Simulation summary

HfZrGeSiO$_{8}$ in I$\bar{4}$
functional: GGA-PBEsol
C$_{44}$: 81.70 GPa
highest phonon frequency at q = 0 for the cell used in the calculation: 847.3 cm^-1
energy relative to the composition-weighted average of Zr$_{2}$GeSiO$_{8}$ and Hf$_{2}$GeSiO$_{8}$ in their I$\bar{4}$ forms: 0.342 meV atom⁻¹
polycrystalline Poisson's ratio ν (Hill average): 0.316
polycrystalline longitudinal sound velocity: 7.360 km s⁻¹
transverse elastic wave velocity in the polycrystal: 3.816 km s⁻¹

HfTiGa4 in I-4m2, neutral Ti vacancy, 24-atom cell
functional: GGA-PBEsol
density of states N(E) averaged over approximately E$_{F}$ ± 0.4 eV: 0.370 states/eV per atom

willemite-II trisilicon tetranitride in I$\bar{4}$3d, neutral Si vacancy (VSi), 28-atom supercell
functional: PBE+D2
net spin magnetic moment per cell: 4 Bohr magnetons
maximum local spin moment: 0.427 Bohr magnetons

NbMoS$_{3}$Se in P3m1, Te atom occupying a S lattice site (TeS) (site 2 of 3), substitution level 1/12
functional: LDA
remark: doubtful: it includes the strain energy of another functional's geometry
ΔE$_{sub}$: 1.06 eV

CdZnS2 in P3m1
functional: Stillinger-Weber (force field)
atomic volume: 22.2 Å^3/atom

MgCdSSe in P3m1
functional: GGA-PBEsol
lattice parameter a: 4.161 Å
lattice parameter c: 6.753 Å
density: 4.063 g cm⁻³
mean nearest-neighbour distance: 2.521 Å
avg. distance from Cd to its 4 NNs: 2.581 Å

Fe$_{2}$CoNi in P4/mmm, Mn atom occupying a Fe lattice site (MnFe) (next to 8 Co and 4 Fe), doped with 16.7% manganese
functional: AM05
density of states N(E) averaged over approximately E$_{F}$ ± 0.4 eV: 1.190 states/eV per atom
degree of spin polarisation around E$_{F}$: -1.61 %
net spin magnetic moment per cell: 15.52 Bohr magnetons
maximum local spin moment: 2.535 Bohr magnetons

SnGeSb$_{4}$Se$_{8}$ in C2/m, two-dimensional (2D) nanosheet, 2-layer slab
functional: HSE
calculated direct gap E$_{g}$,dir: 0.560 eV

Ca$_{3}$Hf$_{3}$Sn$_{2}$C$_{2}$ in P$\bar{4}$m2
functional: PET-OMAD-S (machine-learned potential)
bulk modulus B: 90 GPa

stishovite (SiO2) in P42/mnm, (110) surface, 14.7 Å film
functional: LDA
CBM depth below vacuum: 4.33 eV
observed: SiO2 (amorphous): electron affinity = 0.9 eV (298 K)

Sc3Y2N5 in I4/mmm
functional: GGA-PBEsol
atomic volume: 12.5 Å^3/atom

TiMo$_{2}$ in Fmmm
functional: LDA
remark: doubtful: it includes the strain energy of another functional's geometry
formation enthalpy: -0.09 eV per atom

GaP in P3m1, Ge substituting for P, 1 in 18
functional: LDA
remark: doubtful
net spin magnetic moment per cell: 0.000 Bohr magnetons
maximum local spin moment: 0.000 Bohr magnetons

Sb2Se2Te, sheet
functional: LDA
remark: doubtful
ionization potential (IP): 5.13 eV

chalcopyrite cadmium silicon diarsenide
functional: r²SCAN
highest phonon frequency at q = 0 for the cell used in the calculation: 385.2 cm^-1

(111)-oriented CoCu$_{3}$ surface in Pm$\bar{3}$m, d$_{slab}$ = 8.2 Å
functional: revPBE
density of states N(E) averaged over approximately E$_{F}$ ± 0.2 eV: 0.937 states/eV per atom
degree of spin polarisation around E$_{F}$: -59.57 %
maximum local spin moment: 1.581 Bohr magnetons